{"compound": "Nb4Zn3", "space_group": "P6/mmm", "method": "LDA", "volume [Å³ per atom]": 15.4}